First-principles data

ordered W0.5Mo0.5Te2 (P-6m2) by DFT-PBE → conduction-band effective mass 0.47 m_e
MgLaScO4 (I4mm) by WC → conduction-band effective mass 0.63 m_e
ordered MoS1.5Se0.5 (P3m1) by DFT (LDA) → conduction-band effective mass 0.67 m_e
CLYC (Cs2LiYCl6) by WC → conduction-band effective mass 1.20 m_e
ordered Na0.5Li0.5AlO2 (Pc), +1% (100) biaxial strain by WC → conduction-band effective mass 0.44 m_e
Sr2PbSnO6 (I4/m), at a pressure of 6 GPa by AM05 → conduction-band effective mass 0.25 m_e
ordered GaP0.4As0.6 (Imm2) by DFT-PBEsol → conduction-band effective mass 0.06 m_e
Ga2AlBP4 (P3m1) by DFT-PBEsol → conduction-band effective mass 0.23 m_e
K2AgAlCl6 (Fm-3m), -0.8% (001) biaxial strain by DFT-PBE → conduction-band effective mass 0.32 m_e
SnSiO4 (C2), -1.5% biaxial strain in the (100) plane by DFT-PBE → conduction-band effective mass 0.63 m_e
SrLaGaO4 (I4mm), under uniaxial strain of +1% in the [110] direction by WC → conduction-band effective mass 0.72 m_e
natrite (Na2CO3) by DFT (r2SCAN) → conduction-band effective mass 0.61 m_e
ordered CdS0.8Se0.2 (R3m), at a pressure of 4 GPa by vdW-DF-C09 → conduction-band effective mass 0.11 m_e
ordered Cd0.5Zn0.5Sn2O5 (Amm2), in the MgZnSn4O10 lattice by DFT-PBEsol → conduction-band effective mass 0.22 m_e
Li2NbBiO6 (R3) by DFT-PBE → conduction-band effective mass 0.65 m_e
ScPO4 (I-4) by DFT (r2SCAN) (remark: doubtful) → conduction-band effective mass 0.68 m_e
ordered HfS1.2Se0.8 (Cm), -2% (001) biaxial strain by PBE+D3(BJ) (remark: doubtful: the gap is so narrow that the bands may be inverted) → conduction-band effective mass 0.42 m_e
ordered GeS0.25Se0.75 (Pm), uniaxially strained by +1% along [010], zero transverse strain by rev-vdW-DF2 → conduction-band effective mass 0.26 m_e
K2Si2O5 (I4_1/a) by DFT-PBEsol → conduction-band effective mass 0.52 m_e
ordered In0.25Ga0.625Al0.125N (Cm), +4.5% equibiaxial strain in (100), other strain components zero by DFT-PBE → conduction-band effective mass 0.08 m_e
Ba3SrNb2O9 (P63/mmc), +1.5% uniaxial strain along [1-100], other dimensions held by DFT-PBEsol (remark: doubtful) → conduction-band effective mass 1.61 m_e
ZrSnS3Se (P3m1), +0.75% (0001) biaxial strain by r²SCAN+rVV10 → conduction-band effective mass 0.59 m_e
ordered Ta0.5Nb0.5VO5 (Pm) by DFT (r2SCAN) → conduction-band effective mass 1.31 m_e
Y2O2Se (P-3m1), under uniaxial strain of -1% in the [0001] direction by LAK → conduction-band effective mass 0.68 m_e
6H-SiC (P63mc), +1.5% biaxial strain in the (0001) plane, other dimensions held by DFT (r2SCAN) → conduction-band effective mass 0.44 m_e; vs experiment: unstrained SiC (6H, P63mc): electron mass 0.69 m_e
Al2NP (P-6m2) by PBE+D3(BJ) → conduction-band effective mass 0.13 m_e
ordered HfS1.75Se0.25 (Pm) by DFT (LDA) (remark: doubtful) → conduction-band effective mass 0.50 m_e
GeBiSb3Se7 (P3m1) by DFT (r2SCAN) → conduction-band effective mass 0.16 m_e
ordered W0.5Mo0.5Se2 (P-6m2), +0.8% (0001) biaxial strain by PBE+D3(BJ) → conduction-band effective mass 0.52 m_e
InGaScAlO6 (R3) by DFT-PBE → conduction-band effective mass 0.34 m_e
ordered Hf0.5Ti0.5VO4 (Cm) by DFT-PBE (remark: doubtful: the gap is so narrow that the bands may be inverted) → conduction-band effective mass 1.68 m_e
SnGeSiN4 (Pm), -2% (001) biaxial strain by DFT-PBE → conduction-band effective mass 0.28 m_e